{"compound": "adsorbed (CH3)2NNH2 on Mo(110) with preadsorbed CH2CHCH2 at 2.7 per nm²", "system": "periodic surface cell of 1.12 square nanometres", "method": "RPBE//rev-vdW-DF2", "remark": "the same calculation in rev-vdW-DF2 missed its lab check on clean surfaces", "adsorption energy ΔE_ads (exothermic negative) [eV]": 0.04, "weakening of adsorption relative to the clean surface (positive if weaker) [eV]": 0.65}
{"compound": "gas-phase ligand exchange TaH3Cp2 + Zn(C2H5)2 → TaH2(C2H5)Cp2 + ZnH(C2H5)", "method": "ωB97X-D3(BJ)", "r(Ta–H) of the reacting bond in the first reactant [Å]": 1.77, "Mayer bond order in reactant 1 of the Ta–H bond involved in the reaction": 0.92, "Hirshfeld atomic charge on tantalum in reactant 1 [e]": 0.25, "length of the reacting Zn–C bond in the second reactant [Å]": 1.96, "BO_Mayer(Zn–C) of the reacting bond in reactant 2": 0.97, "net atomic charge of Zn in the second reactant from Hirshfeld analysis [e]": 0.48}